Simulation summary

compound  space group  system  theory  remark  substitution energy [eV]
monoclinic CdZnSiO$_{4}$  Cm  indium replacing zinc (3-fold site), 1/4 substitution  PET-OMat-S+D3(BJ) (machine-learned potential)  -  1.19
monoclinic Ti$_{5}$GeSb$_{2}$  C2/c  silicon replacing germanium, 1/4 substitution  DFT (LDA)  doubtful: it includes the strain energy of another functional's geometry  -0.35
A15 V$_{3}$Au  -  magnesium replacing gold, 1/8 substitution  DFT-r2SCAN  -  1.54
LaZnSi  P63/mmc  Ge substituting for Si, 1 in 12  PET-OMat-S (machine-learned potential)  -  -0.17